DFT results

Crystal & Symmetry & Case & Functional & Remark & Result \\
\hline
ordered MgSe0.75Te0.25 & Cm, No. 8 & -0.5% uniaxial strain along [010] & PBEsol & without LO-TO splitting & highest zone-center phonon 305 cm-1 \\
YMgNS & R-3m, No. 166 & - & rVV10 & - & hole mass (harmonic mean over directions) 1.116 m_e \\
AuAsTe4 & C2/m, No. 12 & -0.75% uniaxial strain along [100] & optB86b-vdW & - & density of states within about 0.2 eV of the Fermi level 0.475 states/eV per atom \\
MgSe2 & I4/mcm, No. 140 & - & r²SCAN & - & theoretical smallest direct gap 0.858 eV \\
ordered Zn0.6Hg0.4Te & R3m, No. 160 & - & r2SCAN+SOC & doubtful: it includes the strain energy of another functional's geometry & formation energy -0.41 eV/atom \\
Sc2Cu3In2 & R-3m, No. 166 & - & MACE-MPA-0 (machine-learned potential) & - & bulk modulus 68 GPa \\
Ti2FeSn3 & Cmmm, No. 65 & - & r²SCAN & not the ground state; doubtful & magnetic moment 0.14 μB/atom \\
Ti2Rh4SiGe & Cmmm, No. 65 & +0.75% biaxial strain in the (001) plane & optB88-vdW & - & density of states within about 0.2 eV of the Fermi level 0.440 states/eV per atom \\
NiIn2 & P4/mmm, No. 123 & - & PET-OMat-S (machine-learned potential) & - & volume 20.2 Å³/atom \\
Si2Ge3C & Cm, No. 8 & - & PBEsol & - & formation energy 0.20 eV/atom \\
Ti3In2Al & P4/mmm, No. 123 & - & HSE06 & - & volume 17.9 Å³/atom \\
SnBi3 & Pmm2, No. 25 & - & PBEsol & - & theoretical band gap 0.00 eV \\
Ta2IrCo5 & Amm2, No. 38 & - & rMS-RPBEl & - & volume 12.3 Å³/atom \\
WMo3N4 & Pmm2 & - & r²SCAN & - & lattice constant a 2.858 Å; lattice constant b 5.711 Å; lattice constant c 4.959 Å; density 10.83 g/cm³; mean distance to the nearest neighbour 2.162 Å \\
Xe & P63/mmc, No. 194 & at 3 GPa & rVV10 & without LO-TO splitting & highest zone-center phonon 95 cm-1 \\
Ta6NiPt3 & Amm2 & - & r²SCAN & - & formation energy -0.44 eV/atom \\